Calculated properties

tetragonal BiPt9Hf2 (space group #123) was studied in DFT-r2SCAN, where its mean interband ε2 from 800 to 2500 nm equals 25. Within DFT-r2SCAN, TiMoGaC (space group P63mc) is found to have a mean interband ε2 from 800 to 2500 nm of 29. Within DFT-r2SCAN, rhombohedral SnIr4Sc3 (space group #166) is found to have a mean interband ε2 from 800 to 2500 nm of 36. Within DFT-r2SCAN, ZrV2B2 (space group I4/mmm) is found to have a mean interband ε2 from 800 to 2500 nm of 29. TaNiAs2 (space group P-3m1) was studied in DFT-r2SCAN, where its mean interband ε2 from 800 to 2500 nm equals 24. Within DFT-r2SCAN, trigonal AlGaCu4Zr2 (space group #164) is found to have a mean interband ε2 from 800 to 2500 nm of 18. rhombohedral Al3ZnHf2 (space group #166) was studied in DFT-r2SCAN, where its mean interband ε2 from 800 to 2500 nm equals 29. monoclinic Cu5Pt2 (space group #15) was studied in DFT-r2SCAN, where its mean interband ε2 from 800 to 2500 nm equals 40. Sr2AgSn2 (space group C2/m) was studied in DFT-r2SCAN, where its mean interband ε2 from 800 to 2500 nm equals 10. orthorhombic Al2IrCa (space group #62) was studied in DFT-r2SCAN, where its mean interband ε2 from 800 to 2500 nm equals 28. Within DFT-r2SCAN, hexagonal Co6YSi6 (space group #191) is found to have a mean interband ε2 from 800 to 2500 nm of 28. Within DFT-r2SCAN, tetragonal Ga2Hf5Sb (space group #140) is found to have a mean interband ε2 from 800 to 2500 nm of 31. Within DFT-r2SCAN, orthorhombic Ir2MoTi3 (space group #65) is found to have a mean interband ε2 from 800 to 2500 nm of 36. Within DFT-r2SCAN, tetragonal Ir4NdB4 (space group #86) is found to have a mean interband ε2 from 800 to 2500 nm of 25. Within DFT-r2SCAN, NdMn12 (space group I-4m2) is found to have a mean interband ε2 from 800 to 2500 nm of 35. Within DFT-r2SCAN, tetragonal AuPd3Ti2 (space group #99) is found to have a mean interband ε2 from 800 to 2500 nm of 18. Within DFT-r2SCAN, Mg2Au3 (space group I4/mmm) is found to have a mean interband ε2 from 800 to 2500 nm of 42. monoclinic Li2SbSe3 (space group #12) was studied in DFT-r2SCAN, where its mean interband ε2 from 800 to 2500 nm equals 4.8. Within DFT-r2SCAN, Ru2Rh3Pt4 (space group C2/m) is found to have a mean interband ε2 from 800 to 2500 nm of 114. tetragonal MoNbZr (space group #107) was studied in DFT-r2SCAN, where its mean interband ε2 from 800 to 2500 nm equals 43. Within r2SCAN+rVV10, Hf2AsTe2 (space group R-3m) is found to have a mean interband ε2 from 800 to 2500 nm of 8.2. Within DFT-r2SCAN, CaLaNi8C2 (space group P6/mmm) is found to have a mean interband ε2 from 800 to 2500 nm of 37. Within r2SCAN+rVV10, rhombohedral EuBaPBr (space group #160) is found to have a mean interband ε2 from 800 to 2500 nm of 2.7. monoclinic Pt2Sr3Ge4 (space group #12) was studied in DFT-r2SCAN, where its mean interband ε2 from 800 to 2500 nm equals 18.